Task: estimate the DFT (PBEsol) result for Sc3AlN4 in Cmmm, #65.
Answer: formation energy -1.83 eV per atom

Q: What does DFT (PBE) give for K2AuInI6 in P4/mmm, #123?
A: The formation energy is -0.86 eV per atom.

Q: What does DFT (PBE) give for Mn2SbPb in P-6m2?
A: The formation energy is 0.18 eV per atom.

Q: What does SevenNet-l3i5 (machine-learned potential) give for NaBiO2 in R-3m?
A: The formation energy is -1.31 eV per atom.

Q: What does PBE+U give for RbNiRe2O8 in P-3, #147?
A: The formation energy is -1.98 eV per atom.

Task: estimate the DFT (PBE) result for HfTi2VSi4 in Pmm2.
Answer: formation energy -0.44 eV per atom

Q: What does r2SCAN meta-GGA give for TiRu3Al2 in P-3m1 (remark: doubtful: it includes the strain energy of another functional's geometry)?
A: The formation energy is -0.81 eV per atom.

Task: estimate the DFT-LDA result for CsRbSn2Br6 in P4/mmm, #123.
Answer: formation energy -1.44 eV per atom